Calculated properties

HSE06+D3(BJ) run on Sc4C2F3 (P-3m1) finished: electronic DOS in a window of about ±0.2 eV centered on the Fermi energy = 0.262 states/eV per atom
PBEsol+SOC run on MnGaSn (I4/mmm, tetragonal), (001) surface plane, 6.1 Å slab finished: electronic DOS in a window of about ±0.2 eV centered on the Fermi energy = 0.868 states/eV per atom, maximum local spin moment = 3.071 Bohr magnetons, largest absolute orbital contribution to an atom's magnetic moment = 0.023 Bohr magnetons